Computed values

low-density amorphous structure of InGaZnO4 at 4.75 grams per cubic centimetre, Ga atom (bonded to 4 O; 3.63 Å from the defect) at an O vacancy holding one H (charge +1; as H on metal; the missing O was bonded to 1 In, 1 Ga and 2 Zn; nearest metals Zn at 1.7 Å, Zn at 1.9 Å, Ga at 2.2 Å, In at 2.5 Å and Zn at 3.1 Å) / HSE06 on r2SCAN geometries (remark: such values missed their lab check; a learned potential made the glass) / ⁷¹Ga C_Q: 15.6 MHz
Ga2O3 with an amorphous structure, Ga atom (bonded to 4 O at 1.81 to 1.90 Å), quenched sample no. 3, free of defects / HSE06 on r2SCAN geometries (remark: such values missed their lab check; a learned potential made the glass) / ⁷¹Ga C_Q: -22.4 MHz